Relaxed structures from a DFT study of interstitial H in amorphous In-Mg-Zn oxide (In:Mg:Zn = 3:1:2)

They can include metastable forms and reference structures, such as a clean host or a free molecule. Learned potentials proposed many of the starting structures, and made any amorphous part.

A periodic cell (In36Mg12O90Zn24), relaxed in r2SCAN:
162
Lattice="12.7688 0 0 0 12.7688 0 0 0 12.7688" pbc="T T T"
O 0.07 6.716 0.045
O 5.34 7.202 0.046
In 8.744 8.943 0.016
Mg 9.698 11.966 0.049
Zn 2.544 2.658 0.102
In 3.842 5.658 0.319
In 1.829 8.101 0.32
O 3.57 9.349 0.321
In 12.334 10.336 0.251
Mg 3.7 11.27 0.331
O 4.47 2.128 0.404
O 2.175 4.466 0.473
O 8.129 2.618 0.558
In 6.427 3.807 0.806
O 6.914 9.617 0.83
O 1.004 1.795 1.034
O 5.409 12.001 1.039
O 8.082 12.408 0.963
O 10.337 5.237 1.304
O 10.929 11.351 1.381
In 11.278 7.16 1.456
Zn 8.51 5.939 1.647
Zn 1.129 12.693 1.631
In 5.164 8.444 1.671
O 0.537 9.135 1.67
Zn 11.031 3.443 1.798
O 9.158 7.747 1.792
O 5.028 4.861 1.876
O 2.972 7.124 1.9
O 2.922 12.153 1.952
In 4.488 0.909 2.134
In 8.126 1.34 2.204
O 12.754 4.128 2.437
In 6.861 11.069 2.352
O 6.116 2.158 2.812
O 7.739 4.668 2.839
In 1.176 2.552 2.995
O 10.022 2.282 3.077
Zn 10.338 10.926 3.104
O 5.097 9.924 3.234
Zn 4.657 3.707 3.319
O 8.546 10.199 3.347
O 0.352 0.566 3.446
O 11.914 6.922 3.394
O 3.183 2.425 3.48
O 6.429 7.6 3.482
Zn 8.31 8.296 3.522
Zn 0.582 9.602 3.512
Mg 3.659 11.223 3.548
O 7.526 12.635 3.593
In 2.128 6.879 3.724
Zn 6.59 5.763 4.01
O 4.52 0.092 4.219
In 12.283 5.028 4.202
In 8.879 3.744 4.296
O 11.612 9.94 4.319
O 1.975 10.669 4.414
In 11.396 1.176 4.614
O 10.127 12.204 4.728
Zn 11.191 8.084 4.793
In 6.326 0.901 4.883
O 5.224 4.703 4.891
Zn 1.302 12.423 4.901
O 3.602 7.558 5.02
O 0.94 8.15 4.955
Zn 8.245 11.33 4.981
O 0.006 2.927 5.06
O 1.371 5.476 5.098
In 5.47 8.714 5.122
O 10.514 4.72 5.232
O 9.252 7.938 5.175
O 7.789 2.338 5.319
Mg 3.56 1.857 5.394
O 7.811 5.145 5.655
O 7.073 9.893 5.846
In 2.34 9.262 6.017
In 11.311 11.083 6.073
O 2.545 0.364 6.239
O 12.603 12.633 6.236
O 10.357 1.884 6.272
In 6.476 3.634 6.432
Mg 1.307 3.672 6.429
O 3.206 3.682 6.368
In 4.014 5.742 6.362
In 9.436 6.243 6.419
O 4.168 10.14 6.37
O 5.24 1.831 6.451
O 7.396 12.488 6.464
O 11.421 7.287 6.641
Zn 3.903 11.999 6.821
In 0.682 6.836 6.887
O 5.383 7.486 6.908
Zn 8.498 9.069 6.926
In 11.225 3.558 6.955
In 8.777 1.031 7.223
O 0.084 4.85 7.448
O 10.199 10.114 7.445
Mg 6.528 10.986 7.425
O 0.707 9.23 7.54
Mg 1.139 0.358 7.675
O 5.492 4.896 7.785
O 2.638 6.816 7.753
O 8.322 7.343 7.865
O 1.517 2.254 7.992
Zn 11.441 8.665 8.028
O 7.505 2.482 8.101
O 9.911 4.944 8.117
Zn 3.381 2.93 8.159
Mg 6.524 6.565 8.224
Zn 5.911 1.168 8.266
Zn 4.224 8.133 8.344
O 5.131 12.105 8.311
O 7.673 10.052 8.663
O 9.665 0 8.855
O 11.621 2.964 8.956
Zn 8.427 3.898 9.118
O 1.459 11.903 9.168
O 0.144 6.987 9.327
O 4.829 2.289 9.407
In 11.748 5.082 9.363
In 1.373 9.883 9.439
Mg 9.339 10.756 9.409
O 3.147 4.42 9.476
O 3.378 9.411 9.493
O 7.365 5.411 9.744
O 10.521 8.616 9.726
In 5.23 4.357 9.799
In 9.081 6.96 9.754
O 5.497 7.469 9.785
In 1.01 2.764 9.926
In 2.034 6.074 9.865
Zn 4.334 11.128 9.864
In 10.687 1.402 10.019
Zn 6.799 9.025 10.007
O 9.171 2.934 10.615
O 12.679 1.143 10.662
O 0.576 4.64 10.682
O 10.507 5.902 10.891
O 5.617 10.178 11.02
Mg 1.575 12.754 10.987
O 6.617 0.597 11.14
O 2.481 1.828 11.105
In 11.902 7.722 11.104
O 7.916 7.859 11.215
In 4.566 1.234 11.253
O 0.617 9.294 11.35
O 3.531 12.138 11.341
Zn 4.409 8.447 11.383
O 2.85 7.016 11.529
O 8.819 10.743 11.521
Mg 6.633 6.32 11.552
Zn 8.242 1.504 11.7
O 5.339 4.635 11.807
O 10.214 0.806 11.985
In 6.79 11.501 12.145
In 9.674 4.279 12.194
Mg 12.167 1.341 12.557
O 0.528 12.117 12.639
O 11.568 3.302 12.672
O 7.859 5.272 12.711
O 10.885 8.72 12.719
Zn 0.319 4.69 12.751

A periodic cell (In36Mg12O90Zn24), relaxed in r2SCAN:
162
Lattice="12.7688 0 0 0 12.7688 0 0 0 12.7688" pbc="T T T"
O 11.507 3.369 0.003
O 7.972 5.226 0.03
O 5.396 7.197 0.02
Mg 9.734 11.992 0.028
O 0.065 6.731 0.104
O 4.555 2.113 0.261
In 12.433 10.431 0.275
O 8.13 2.537 0.413
In 3.891 5.658 0.381
O 3.56 9.34 0.395
Mg 3.687 11.252 0.366
In 1.869 8.058 0.506
O 2.151 4.378 0.565
In 6.37 3.652 0.724
O 6.943 9.62 0.837
O 1.061 1.934 0.961
O 5.423 12.035 0.961
O 8.102 12.414 0.975
O 10.918 11.322 1.371
In 11.318 7.431 1.475
Zn 1.101 0.114 1.715
O 9.149 7.691 1.702
In 5.144 8.376 1.7
O 0.457 9.095 1.718
Zn 10.888 3.241 1.831
Zn 8.709 5.787 1.755
O 5.067 4.78 1.856
O 10.694 5.315 1.864
O 2.891 12.18 1.918
In 4.474 0.92 2.049
O 3.208 7.137 1.988
In 8.008 1.325 2.254
In 6.837 11.072 2.332
In 1.479 3.376 2.466
O 6.093 2.223 2.571
O 9.785 2.153 3.017
O 7.929 4.618 3.015
O 1.061 5.375 2.966
Zn 10.452 10.771 3.065
O 12.261 3.214 3.232
O 5.125 9.934 3.227
O 3.188 2.489 3.32
O 8.615 10.205 3.314
O 0.189 0.207 3.421
Zn 4.797 3.686 3.414
Zn 8.368 8.267 3.412
O 6.506 7.537 3.459
O 11.714 7.489 3.496
Mg 3.547 11.142 3.479
In 11.906 5.363 3.652
Zn 0.403 9.131 3.694
O 7.28 12.59 3.691
In 2.44 6.552 3.897
O 4.439 0.044 4.088
Zn 6.776 5.713 4.121
O 1.933 10.371 4.382
In 11.76 1.531 4.485
In 8.983 3.58 4.506
O 11.542 10.143 4.561
Zn 8.125 11.211 4.938
Zn 0.989 11.991 4.869
Mg 3.28 1.367 4.985
O 5.295 4.755 4.952
O 3.765 7.783 4.971
Zn 10.872 8.339 5.032
In 5.654 8.695 5.037
O 1.076 7.781 5.124
In 6.097 0.713 5.167
O 10.632 4.941 5.204
O 7.535 2.224 5.261
O 8.973 8.01 5.261
O 2.536 5.157 5.539
O 9.518 12.37 5.459
O 10.255 2.301 5.848
O 7.895 5.007 5.82
O 0.356 2.617 5.857
O 6.86 10.142 5.925
In 2.428 9.136 6.033
O 2.325 0.086 6.12
O 12.36 12.729 6.139
O 4.734 2.057 6.215
In 11.008 11.285 6.332
In 4.173 6.033 6.434
In 6.382 3.575 6.47
In 9.412 6.292 6.488
Mg 1.697 3.854 6.682
O 11.309 7.418 6.725
In 8.822 1.067 6.846
In 11.484 3.706 6.777
O 5.567 7.593 6.905
O 6.91 0.041 7.051
Mg 0.878 1.073 7.053
In 0.614 7.029 7.109
Zn 8.216 9.177 7.107
O 3.954 10.103 7.053
O 0.292 5.01 7.501
Mg 5.989 11.104 7.52
O 0.588 9.252 7.614
Zn 2.963 11.773 7.621
O 9.989 10.148 7.653
O 5.455 4.933 7.813
O 2.71 7.126 7.832
O 2.165 2.274 7.894
O 8.314 7.408 7.947
Zn 3.977 1.558 7.981
O 7.667 2.556 7.989
O 10.063 4.997 8.141
Zn 11.309 8.778 8.114
Mg 6.547 6.565 8.316
Zn 4.284 8.385 8.363
O 4.643 12.368 8.565
O 9.687 0.156 8.663
O 11.903 2.913 8.7
O 7.371 10.232 8.682
Zn 6.644 1.017 8.843
Zn 8.517 3.938 9.014
O 1.632 11.825 9.106
O 2.99 4.474 9.328
Mg 9.072 11.038 9.338
O 5.149 2.221 9.428
In 11.825 5.031 9.382
O 0.212 7.007 9.421
In 1.336 9.808 9.501
In 1.372 2.891 9.736
In 5.003 4.279 9.744
In 10.869 1.434 9.835
O 7.481 5.412 9.771
In 9.135 6.879 9.801
O 5.474 7.5 9.758
O 10.541 8.468 9.815
O 3.307 9.308 9.834
In 2.116 6.215 9.881
Zn 6.769 9.018 10.046
Zn 4.206 11.065 10.022
O 9.33 2.897 10.464
O 0.088 1.327 10.57
O 0.631 4.603 10.694
Mg 1.62 0.037 10.917
O 6.81 0.512 10.861
O 2.674 1.838 10.951
O 10.578 5.801 10.969
O 5.6 10.194 11.079
In 4.68 1.112 11.184
In 11.933 7.723 11.168
O 7.911 7.847 11.199
Zn 4.383 8.415 11.434
O 0.61 9.324 11.425
O 8.797 10.805 11.465
O 3.49 12.165 11.451
Zn 8.421 1.446 11.588
Mg 6.689 6.252 11.572
O 5.335 4.642 11.737
O 2.824 6.926 11.691
O 10.341 0.75 11.817
In 9.631 4.169 12.11
In 6.827 11.479 12.145
Mg 12.254 1.395 12.46
Zn 0.291 4.764 12.621
O 0.525 12.26 12.63
Zn 2.629 2.618 12.69
O 10.881 8.832 12.698
In 8.742 8.946 12.732

A periodic cell (HIn36Mg12O90Zn24, charge +1), relaxed in r2SCAN:
163
Lattice="12.7688 0 0 0 12.7688 0 0 0 12.7688" pbc="T T T"
O 11.501 3.349 0.042
O 7.95 5.204 0.013
O 5.372 7.186 0.007
Mg 9.711 11.973 0.002
O 0.055 6.72 0.107
O 4.546 2.119 0.261
In 12.42 10.42 0.265
O 8.106 2.528 0.385
In 3.864 5.656 0.372
O 3.548 9.335 0.391
Mg 3.668 11.253 0.37
In 1.856 8.059 0.491
O 2.126 4.362 0.579
In 6.335 3.64 0.669
O 6.934 9.613 0.837
O 1.028 1.908 0.986
O 5.407 12.033 0.969
O 8.084 12.406 0.952
O 10.893 11.309 1.345
In 11.322 7.428 1.48
Zn 1.06 0.075 1.719
Zn 8.709 5.761 1.734
O 9.155 7.659 1.692
In 5.138 8.369 1.69
O 0.439 9.085 1.717
O 5.064 4.772 1.822
Zn 10.983 3.241 1.905
O 10.713 5.275 1.913
O 2.866 12.185 1.935
O 3.179 7.118 1.98
In 4.457 0.918 2.052
In 7.968 1.325 2.207
In 6.839 11.067 2.329
In 1.46 3.343 2.47
O 6.079 2.222 2.568
O 9.777 2.099 3.001
O 7.948 4.605 3.017
O 1.055 5.317 3.021
Zn 10.495 10.736 3.048
O 5.128 9.939 3.218
O 3.186 2.485 3.319
O 8.642 10.202 3.298
O 0.007 0.066 3.359
O 12.283 3.09 3.437
Zn 4.802 3.691 3.391
O 6.513 7.538 3.439
Zn 8.377 8.263 3.397
O 11.708 7.498 3.504
Mg 3.55 11.147 3.491
In 11.908 5.385 3.688
Zn 0.413 9.135 3.696
O 7.307 12.597 3.678
In 2.449 6.529 3.905
O 4.451 0.051 4.093
Zn 6.787 5.719 4.106
In 11.287 1.158 4.324
O 1.929 10.382 4.389
In 8.986 3.608 4.519
O 11.549 10.147 4.585
Zn 0.968 12.017 4.821
H 0.378 2.92 4.94
O 5.312 4.752 4.932
O 3.799 7.79 4.934
Zn 8.199 11.253 4.903
Mg 3.305 1.392 4.997
Zn 10.851 8.354 5.035
In 5.688 8.725 5.013
O 1.09 7.78 5.109
In 6.116 0.717 5.153
O 10.632 4.951 5.218
O 7.566 2.223 5.266
O 8.957 7.999 5.254
O 9.655 12.46 5.324
O 2.569 5.186 5.595
O 10.293 2.321 5.847
O 7.896 5.012 5.826
O 0.589 2.793 5.889
O 6.91 10.185 5.882
In 2.461 9.119 6.015
O 2.304 0.091 6.073
O 12.325 0.05 6.086
O 4.755 2.052 6.231
In 4.228 6.088 6.399
In 11.051 11.299 6.363
In 6.383 3.579 6.468
In 9.409 6.298 6.504
O 11.291 7.428 6.724
In 8.834 1.097 6.845
In 11.508 3.736 6.769
O 5.606 7.634 6.896
O 6.958 0.036 7.027
Mg 0.887 1.101 6.999
Mg 1.921 4.013 7.003
O 3.971 10.12 7.028
In 0.593 7.069 7.098
Zn 8.203 9.168 7.083
O 0.278 5.047 7.52
Mg 6.004 11.107 7.491
O 0.522 9.287 7.617
O 9.97 10.168 7.619
Zn 2.951 11.768 7.589
O 5.465 4.955 7.803
O 2.695 7.22 7.788
O 2.162 2.203 7.941
Zn 3.976 1.502 7.982
O 7.663 2.557 7.994
O 8.331 7.417 7.955
O 10.087 4.954 8.124
Zn 11.285 8.79 8.118
Mg 6.562 6.573 8.322
Zn 4.297 8.414 8.36
O 4.654 12.367 8.534
O 9.72 0.139 8.604
O 11.962 2.863 8.648
O 7.361 10.22 8.663
Zn 6.631 1.022 8.832
Zn 8.512 3.944 9.017
O 2.887 4.521 9.03
O 1.652 11.819 9.099
Mg 9.058 11.023 9.326
O 5.124 2.228 9.419
In 11.828 5.041 9.381
O 0.199 7.021 9.424
In 1.326 9.803 9.492
In 1.297 2.831 9.741
In 4.875 4.276 9.68
O 5.465 7.498 9.749
In 10.867 1.417 9.812
O 7.516 5.431 9.767
In 2.102 6.235 9.842
In 9.131 6.892 9.825
O 10.527 8.485 9.822
O 3.301 9.317 9.829
Zn 6.762 9.025 10.044
Zn 4.193 11.079 10.009
O 9.354 2.889 10.448
O 0.061 1.293 10.589
O 0.65 4.589 10.682
O 6.797 0.515 10.843
Mg 1.618 0.023 10.917
O 2.662 1.868 10.954
O 10.583 5.788 10.973
O 5.583 10.197 11.068
In 4.673 1.127 11.182
In 11.925 7.726 11.17
O 7.887 7.849 11.206
Zn 4.373 8.418 11.424
O 0.614 9.313 11.429
O 8.771 10.794 11.446
Mg 6.659 6.244 11.538
O 3.489 12.18 11.451
Zn 8.415 1.435 11.561
O 5.263 4.644 11.663
O 2.806 6.905 11.662
O 10.321 0.731 11.792
In 9.627 4.144 12.114
In 6.806 11.475 12.138
Mg 12.223 1.362 12.469
Zn 0.285 4.759 12.611
O 0.52 12.245 12.625
Zn 2.604 2.604 12.705
O 10.87 8.822 12.698
In 8.731 8.939 12.733

A periodic cell (HIn36Mg12O90Zn24, charge +1), relaxed in HSE06:
163
Lattice="12.7688 0 0 0 12.7688 0 0 0 12.7688" pbc="T T T"
O 11.477 3.347 0.039
O 7.968 5.186 0.003
O 5.369 7.184 0.019
O 0.052 6.726 0.106
O 4.543 2.103 0.253
In 12.418 10.411 0.254
O 8.069 2.517 0.39
In 3.867 5.659 0.381
O 3.549 9.33 0.403
Mg 3.681 11.248 0.371
In 1.865 8.049 0.507
In 6.315 3.621 0.633
O 2.129 4.364 0.589
O 6.948 9.615 0.845
O 1.017 1.918 0.987
O 5.415 12.028 0.976
O 8.086 12.409 0.955
O 10.885 11.278 1.324
In 11.313 7.414 1.471
Zn 1.06 0.081 1.713
Zn 8.715 5.749 1.723
O 9.158 7.656 1.689
In 5.137 8.377 1.688
O 0.463 9.101 1.696
O 5.07 4.746 1.794
Zn 10.976 3.24 1.906
O 10.73 5.28 1.915
O 2.875 12.195 1.928
In 4.465 0.912 2.049
O 3.174 7.107 1.992
In 7.964 1.325 2.204
In 6.841 11.067 2.326
In 1.462 3.337 2.473
O 6.077 2.206 2.567
O 9.765 2.097 3.007
Zn 10.476 10.728 3.033
O 7.981 4.631 3.051
O 1.065 5.289 3.071
O 5.131 9.933 3.214
O 3.185 2.488 3.315
O 8.627 10.207 3.305
O 12.759 0.079 3.358
O 12.284 3.086 3.431
Zn 4.822 3.688 3.384
Zn 8.377 8.264 3.397
O 6.513 7.543 3.455
O 11.74 7.493 3.478
Mg 3.561 11.154 3.478
In 11.908 5.382 3.681
Zn 0.42 9.143 3.678
O 7.296 12.598 3.672
In 2.447 6.522 3.924
O 4.46 0.054 4.09
Zn 6.808 5.724 4.135
In 11.287 1.177 4.323
O 1.935 10.392 4.377
In 8.991 3.611 4.536
O 11.542 10.141 4.572
Zn 0.97 12.032 4.81
H 0.36 2.944 4.936
O 5.326 4.748 4.937
O 3.803 7.786 4.93
Zn 8.179 11.262 4.904
Mg 3.322 1.395 4.986
Zn 10.882 8.328 5.028
In 5.689 8.716 5.015
In 6.12 0.733 5.143
O 1.1 7.787 5.125
O 10.645 4.949 5.214
O 8.988 7.979 5.242
O 7.566 2.233 5.271
O 9.645 12.466 5.332
O 2.593 5.186 5.606
O 10.294 2.323 5.85
O 0.565 2.816 5.882
O 7.913 5.005 5.852
O 6.905 10.166 5.891
In 2.475 9.118 5.978
O 12.322 0.046 6.086
O 2.305 0.11 6.063
O 4.765 2.055 6.222
In 11.044 11.3 6.327
In 4.236 6.079 6.41
In 6.389 3.585 6.471
In 9.421 6.301 6.509
O 11.304 7.429 6.731
In 8.828 1.105 6.843
In 11.501 3.744 6.775
O 5.598 7.619 6.888
O 6.958 0.042 7.006
Mg 0.886 1.125 6.963
Mg 1.905 4.029 7.004
O 3.932 10.103 7.033
In 0.602 7.086 7.126
Zn 8.21 9.174 7.104
O 0.272 5.061 7.515
Mg 6.018 11.12 7.491
O 9.988 10.197 7.62
Zn 2.94 11.768 7.585
O 0.518 9.272 7.659
O 5.468 4.949 7.815
O 2.692 7.187 7.816
O 2.145 2.216 7.933
Zn 3.969 1.512 7.968
O 7.654 2.56 7.99
O 8.338 7.415 7.955
O 10.099 4.951 8.112
Zn 11.285 8.804 8.12
Mg 6.564 6.578 8.329
Zn 4.273 8.4 8.365
O 4.651 12.361 8.515
O 9.692 0.172 8.615
O 11.95 2.872 8.653
O 7.367 10.236 8.667
Zn 6.625 1.03 8.834
Zn 8.521 3.95 9.007
O 2.89 4.514 9.06
O 1.667 11.807 9.117
Mg 9.049 11.06 9.315
O 5.104 2.222 9.426
In 11.835 5.045 9.373
O 0.206 6.994 9.448
In 1.337 9.806 9.503
In 1.282 2.811 9.736
In 4.867 4.265 9.679
O 5.475 7.521 9.744
In 10.859 1.425 9.813
O 7.533 5.444 9.767
In 9.128 6.901 9.831
O 10.536 8.457 9.82
O 3.3 9.321 9.842
In 2.097 6.212 9.861
Zn 4.19 11.084 10.012
Zn 6.767 9.041 10.057
O 9.346 2.886 10.447
O 0.046 1.281 10.577
O 0.642 4.562 10.674
Mg 1.611 0.017 10.923
O 6.778 0.515 10.852
O 2.644 1.862 10.956
O 10.582 5.779 10.952
O 5.588 10.214 11.078
In 4.656 1.122 11.179
In 11.929 7.726 11.168
O 7.895 7.853 11.215
Zn 4.374 8.418 11.424
O 0.589 9.324 11.411
O 8.764 10.798 11.448
Mg 6.668 6.244 11.543
O 3.489 12.183 11.459
Zn 8.409 1.436 11.568
O 5.267 4.646 11.65
O 2.798 6.895 11.675
O 10.314 0.727 11.785
In 9.635 4.151 12.084
In 6.81 11.481 12.144
Mg 12.218 1.358 12.458
Zn 0.289 4.761 12.6
O 0.506 12.241 12.628
Zn 2.598 2.603 12.707
O 10.868 8.803 12.697
In 8.736 8.941 12.736
Mg 9.708 11.973 12.767

A periodic cell (In36Mg12O90Zn24), relaxed in HSE06:
162
Lattice="12.7688 0 0 0 12.7688 0 0 0 12.7688" pbc="T T T"
O 7.988 5.209 0.018
O 5.392 7.194 0.033
Mg 9.732 11.994 0.024
O 0.061 6.74 0.103
O 4.553 2.097 0.253
In 12.431 10.424 0.262
O 8.087 2.526 0.409
In 3.893 5.662 0.388
O 3.561 9.335 0.408
Mg 3.703 11.247 0.369
In 1.88 8.048 0.526
O 2.152 4.382 0.571
In 6.343 3.629 0.686
O 6.953 9.624 0.845
O 1.052 1.944 0.959
O 5.432 12.034 0.967
O 8.105 12.414 0.978
O 10.909 11.29 1.35
In 11.304 7.418 1.463
Zn 1.106 0.123 1.708
Zn 8.712 5.774 1.742
O 9.148 7.689 1.699
In 5.141 8.382 1.701
O 0.486 9.117 1.697
Zn 10.875 3.243 1.83
O 5.069 4.753 1.827
O 10.707 5.322 1.865
O 2.902 12.189 1.914
In 4.481 0.914 2.048
O 3.204 7.128 2.003
In 7.997 1.328 2.243
In 6.837 11.073 2.329
In 1.479 3.373 2.465
O 6.087 2.211 2.567
O 9.754 2.166 3.007
O 1.074 5.348 3.017
Zn 10.431 10.759 3.05
O 7.956 4.651 3.052
O 12.26 3.212 3.22
O 5.125 9.93 3.224
O 3.184 2.495 3.318
O 8.599 10.208 3.32
O 0.187 0.227 3.424
Zn 4.814 3.686 3.408
Zn 8.362 8.267 3.413
O 6.501 7.545 3.48
O 11.745 7.487 3.467
Mg 3.557 11.15 3.472
In 11.906 5.359 3.643
Zn 0.407 9.143 3.675
O 7.267 12.592 3.685
In 2.438 6.547 3.918
O 4.446 0.05 4.088
Zn 6.795 5.722 4.156
O 1.936 10.382 4.376
In 11.781 1.554 4.487
In 8.986 3.58 4.512
O 11.533 10.139 4.55
Zn 8.1 11.215 4.938
Zn 0.998 12.011 4.865
Mg 3.295 1.375 4.978
O 5.306 4.753 4.961
O 3.761 7.785 4.975
Zn 10.902 8.314 5.023
In 5.645 8.689 5.044
O 1.081 7.784 5.136
In 6.102 0.729 5.159
O 10.643 4.936 5.195
O 9.004 7.986 5.248
O 7.536 2.233 5.268
O 9.493 12.363 5.485
O 2.556 5.16 5.557
O 10.264 2.296 5.838
O 7.912 4.999 5.846
O 0.347 2.631 5.856
O 6.853 10.123 5.936
In 2.425 9.139 6.009
O 2.331 0.107 6.116
O 12.363 12.724 6.143
O 4.744 2.062 6.209
In 11.002 11.29 6.303
In 4.181 6.025 6.449
In 6.389 3.582 6.474
In 9.425 6.292 6.489
Mg 1.684 3.866 6.682
O 11.325 7.415 6.73
In 8.817 1.075 6.843
In 11.477 3.708 6.778
O 5.56 7.574 6.9
O 6.906 0.051 7.036
Mg 0.878 1.091 7.032
In 0.625 7.035 7.13
Zn 8.225 9.18 7.127
O 3.917 10.084 7.058
O 0.282 5.018 7.49
Mg 6.008 11.117 7.522
O 0.6 9.234 7.64
Zn 2.958 11.771 7.618
O 10.012 10.17 7.653
O 5.457 4.925 7.831
O 2.153 2.286 7.893
O 2.709 7.09 7.862
O 8.325 7.404 7.946
Zn 3.972 1.566 7.966
O 7.663 2.559 7.987
O 10.08 4.982 8.117
Zn 11.312 8.784 8.111
Mg 6.551 6.567 8.324
Zn 4.263 8.372 8.367
O 4.641 12.356 8.552
O 9.671 0.183 8.668
O 11.894 2.915 8.697
O 7.383 10.245 8.686
Zn 6.642 1.026 8.845
Zn 8.528 3.947 9.001
O 1.643 11.816 9.12
Mg 9.072 11.069 9.325
O 5.132 2.212 9.435
O 2.981 4.465 9.366
In 11.83 5.032 9.368
O 0.217 6.98 9.437
In 1.347 9.813 9.506
In 1.363 2.876 9.736
In 4.981 4.263 9.744
In 10.864 1.441 9.834
O 7.509 5.429 9.772
In 9.131 6.895 9.809
O 5.484 7.523 9.754
O 10.552 8.446 9.811
O 3.305 9.31 9.846
In 2.109 6.198 9.899
Zn 4.205 11.068 10.028
Zn 6.774 9.035 10.059
O 9.326 2.894 10.46
O 0.076 1.32 10.561
O 0.617 4.579 10.686
Mg 1.613 0.032 10.922
O 6.793 0.511 10.869
O 10.577 5.793 10.941
O 2.661 1.832 10.953
O 5.606 10.21 11.091
In 4.665 1.105 11.182
In 11.938 7.724 11.164
O 7.917 7.854 11.211
Zn 4.384 8.415 11.435
O 0.578 9.34 11.398
O 8.792 10.807 11.469
O 3.488 12.167 11.46
Zn 8.416 1.449 11.589
Mg 6.697 6.251 11.578
O 5.337 4.646 11.721
O 2.814 6.92 11.705
O 10.335 0.747 11.809
In 9.635 4.179 12.074
In 6.833 11.485 12.151
Mg 12.251 1.395 12.448
Zn 0.29 4.767 12.609
O 0.511 12.257 12.634
Zn 2.626 2.618 12.691
O 10.878 8.813 12.697
In 8.744 8.951 12.738
O 11.481 3.371 12.767

A periodic cell (HIn36Mg12O90Zn24, charge -1), relaxed in r2SCAN:
163
Lattice="12.7688 0 0 0 12.7688 0 0 0 12.7688" pbc="T T T"
O 8 5.241 0.032
O 5.412 7.172 0.041
In 8.801 9.002 0.008
O 0.098 6.692 0.137
O 4.545 2.065 0.2
In 12.348 10.353 0.225
O 8.147 2.557 0.404
In 3.889 5.629 0.379
O 3.573 9.324 0.428
Mg 3.661 11.234 0.402
In 1.873 8.057 0.518
O 2.147 4.319 0.565
In 6.377 3.653 0.709
O 6.984 9.624 0.89
O 8.069 12.45 0.95
O 1.032 1.862 1.013
O 5.395 12 1.019
O 10.646 10.948 1.198
In 11.326 7.407 1.489
O 9.169 7.705 1.738
In 5.181 8.386 1.704
O 0.444 9.099 1.717
Zn 0.96 0.042 1.752
Zn 10.879 3.234 1.815
O 5.083 4.784 1.84
Zn 8.705 5.815 1.761
O 10.69 5.291 1.87
O 2.799 12.181 1.898
In 4.447 0.933 2.017
O 3.21 7.123 1.995
In 7.995 1.345 2.239
In 6.885 11.082 2.37
O 6.091 2.229 2.539
In 1.496 3.344 2.477
O 9.762 2.174 3.015
O 7.91 4.645 3.014
O 1.078 5.332 3.011
Zn 10.647 11.105 3.083
O 12.264 3.15 3.201
O 5.129 9.948 3.235
O 12.157 12.609 3.156
O 3.262 2.531 3.26
O 8.737 10.316 3.332
Zn 4.829 3.721 3.425
Zn 8.42 8.392 3.413
Mg 3.544 11.158 3.436
O 11.736 7.444 3.506
O 6.553 7.597 3.457
In 11.91 5.319 3.65
Zn 0.382 9.144 3.687
O 7.315 12.625 3.704
In 2.433 6.597 3.894
O 4.443 0.034 4.041
H 1.582 0.768 4.076
Zn 6.803 5.78 4.129
In 11.648 1.485 4.432
O 1.906 10.482 4.364
In 8.956 3.599 4.498
Zn 0.889 12.12 4.511
O 11.582 10.124 4.582
Mg 3.23 1.315 4.904
O 5.294 4.85 4.933
O 3.747 7.853 4.99
Zn 10.874 8.35 5.004
In 5.657 8.718 5.038
Zn 8.185 11.247 4.958
In 6.072 0.752 5.122
O 1.096 7.848 5.111
O 10.609 4.927 5.183
O 7.528 2.248 5.26
O 8.98 8.033 5.275
O 2.506 5.227 5.538
O 9.589 12.395 5.508
O 10.205 2.285 5.845
O 0.261 2.617 5.794
O 7.889 5.037 5.822
O 6.903 10.139 5.911
In 2.402 9.262 6.015
O 12.527 12.685 6.048
O 4.747 2.189 6.057
In 11.109 11.292 6.327
In 4.171 6.06 6.429
In 6.371 3.61 6.452
In 9.429 6.303 6.483
O 2.714 0.351 6.563
Mg 1.564 3.919 6.565
O 11.332 7.422 6.7
In 11.422 3.677 6.775
In 8.774 1.069 6.87
O 5.583 7.596 6.901
O 6.869 0.021 6.976
Mg 0.949 1.124 6.978
In 0.656 7.048 7.086
Zn 8.268 9.168 7.082
O 3.959 10.091 7.104
O 0.212 5.047 7.444
Mg 6.034 11.048 7.529
O 0.647 9.246 7.595
O 10.049 10.18 7.647
Zn 3.79 1.732 7.73
O 5.434 4.939 7.821
O 2.008 2.524 7.878
O 2.737 7.052 7.88
Zn 3.102 11.776 7.857
O 7.581 2.532 8.01
O 8.333 7.405 7.952
O 10.031 4.978 8.113
Zn 11.313 8.763 8.091
Mg 6.555 6.566 8.317
Zn 4.294 8.37 8.364
O 9.677 0.164 8.665
O 11.844 2.927 8.707
O 7.429 10.191 8.671
Zn 6.449 0.915 8.772
O 4.862 12.18 8.766
Zn 8.489 3.922 8.99
O 1.634 11.754 9.194
O 4.97 2.159 9.282
In 11.815 5.032 9.335
Mg 9.089 11.049 9.324
O 0.264 7.013 9.4
In 1.347 9.738 9.521
O 3.039 4.435 9.594
In 5.061 4.215 9.746
In 10.84 1.448 9.843
In 1.355 2.904 9.787
O 7.483 5.41 9.77
In 9.136 6.894 9.819
O 5.515 7.512 9.763
O 10.59 8.434 9.795
In 2.155 6.21 9.895
O 3.308 9.218 9.875
Zn 6.826 9.019 10.07
Zn 4.243 10.937 10.137
O 9.292 2.901 10.457
O 0.051 1.319 10.578
O 0.585 4.622 10.689
O 6.748 0.535 10.876
O 10.583 5.774 10.938
O 2.599 1.759 10.975
Mg 1.56 12.749 10.956
In 4.604 1.055 11.093
In 11.971 7.629 11.152
O 7.951 7.857 11.246
O 5.643 10.104 11.177
O 0.628 9.264 11.448
O 8.76 10.82 11.425
Zn 4.414 8.357 11.459
O 3.45 12.102 11.479
Zn 8.359 1.465 11.562
Mg 6.715 6.257 11.583
O 5.389 4.619 11.738
O 2.833 6.907 11.729
O 10.302 0.78 11.826
In 9.632 4.163 12.101
In 6.797 11.498 12.17
Mg 12.218 1.386 12.465
Zn 0.299 4.739 12.625
O 10.889 8.667 12.624
O 0.397 12.223 12.647
Zn 2.613 2.544 12.715
Mg 9.68 12.004 12.742
O 11.508 3.357 12.762
